Computed values

Task: estimate the DSH result for Ba2Bi2O5 (P21/c).
Answer: computed E<sub>gap</sub> 3.90 eV

Task: estimate the DFT-PBEsol result for CaZn (Pm-3m).
Answer: atomic volume 23.6 Å3/atom

Q: What does DFT-r2SCAN give for Y<sub>2</sub>PtAg (Fm-3m)?
A: The bulk elastic modulus is 97 GPa.

Task: estimate the DFT-r2SCAN result for AgAlSeTe (Cc).
Answer: one-third of the trace of the high-frequency dielectric tensor 6.890 and long-wavelength index of refraction (isotropic average) 2.625

Task: estimate the DFT-PBEsol result for LiAgGeO<sub>3</sub> (P2<sub>1</sub>2<sub>1</sub>2<sub>1</sub>).
Answer: ΔH<sub>f</sub> -1.39 eV per atom

Q: What does r2SCAN+rVV10 give for TlCdInBr<sub>6</sub> (P312)?
A: The ΔH<sub>f</sub> is -1.19 eV per atom.

Task: estimate the WC result for CdNbPd<sub>2</sub> (P4/mmm).
Answer: average DOS within approximately ±0.2 eV of the Fermi level 0.505 states/eV per atom and mean carrier speed at the Fermi energy 5.257 10⁵ m/s

Task: estimate the SevenNet-0 (machine-learned potential) result for YScGe<sub>2</sub> (Amm2).
Answer: ΔH<sub>f</sub> -0.87 eV per atom